DFT results

We ran r²SCAN+rVV10 on the reaction Al-O + NH3 → Al-NH2 + H-O of one molecule with one Al-O bond in non-crystalline HfAl2O5 (at one 1.79 Å bond picked as typical, with the attacked Al bonded to 4 O, and the leaving O to 1 Al and 2 Hf at angles of 120° and 128° to the bond, at the transition state) (remark: a learned potential made the glass; other bonds change too; the attacked bond doesn't fully break; a higher saddle may lie on the way) and found that its Al–O distance (attacked atom to leaving atom) is 1.95 Å, its Al···N separation of the attacked centre and the guest molecule's N is 2.09 Å, its N–H distance (N from the molecule, H the transferred atom) is 1.64 Å and its O(leaving)–H(transferred) distance is 1.00 Å. We ran r²SCAN+rVV10 on the reaction Al-O + H2O → Al-OH + H-O of one molecule with one Al-O bond in non-crystalline Al2O3 (at one 1.83 Å bond picked for a low transition state and for a low product, with the attacked Al bonded to 5 O, and the leaving O to 3 Al at angles of 118° and 148° to the bond, in the product) (remark: a learned potential made the glass; other bonds change too) and found that its Al–O distance (attacked atom to leaving atom) is 3.13 Å, its Al···O separation of the attacked centre and the guest molecule's O is 1.79 Å, its O–H distance (O from the molecule, H the transferred atom) is 1.42 Å and its O(leaving)–H(transferred) distance is 1.05 Å. We ran r²SCAN+rVV10 on the reaction Al-O + H2O → Al-OH + H-O of one molecule with one Al-O bond in amorphous MgAl2O4 (at one 1.91 Å bond picked as typical, with the attacked Al bonded to 6 O, and the leaving O to 3 Al and 1 Mg at angles of 91°, 95° and 166° to the bond, in the product) (remark: a learned potential made the glass; other bonds change too) and found that its Al–O distance (attacked atom to leaving atom) is 3.20 Å, its Al···O separation of the attacked centre and the guest molecule's O is 1.92 Å, its O–H distance (O from the molecule, H the transferred atom) is 2.87 Å and its O(leaving)–H(transferred) distance is 0.97 Å.